First-principles data

crystal  space group  system  functional  volume [Å³ per atom]
CuInAl4O8  F-43m  -  MACE-MPA-0 (machine-learned potential)  10.2
WPdNi4  F-43m  -  DFT-PBEsol  11.7
hexagonal YPd₂Al  P6₃/mmc  -  DFT-HSE06  18.8
tetragonal Cr₃WSb₈  P422  (110)-plane biaxial strain: -2.4%  DFT-r2SCAN  21.1
monoclinic HfZr₅Ga₃N₃  Cm  -  DFT-PBEsol  15.7
trigonal MnNi₃Ga₂  P-3m1  -  r2SCAN+rVV10  11.9
rhombohedral HgAlSbTe  R3m  -  PET-OMAD-S+D3(BJ) (machine-learned potential)  30.4
trigonal CaLa₂Te₃  P-3m1  -  rMS-RPBEl  34.0
orthorhombic In₂Ga₃P₃Te₃  Pmm2  -  DFT-r2SCAN  26.9
cubic MgPdCuSi  F-43m  -  SCAN  13.6
cubic Y₂Ir₆B  Fm-3m  -  vdW-DF2  16.9
orthorhombic CsAuCuTe₂  Cmme  -  DFT-r2SCAN  33.2
Hf2TiSe3S3  P1  at 1.5 GPa  DFT (LDA)  20.4
HfSSe  P3m1  +1% biaxial strain in the (0001) plane  r2SCAN+D3(BJ)  24.1
tetragonal LaSc₃N₄  P4/mmm  -  DFT-r2SCAN  13.5
monoclinic W₂VC₃  Cm  -  DFT-PBEsol  9.9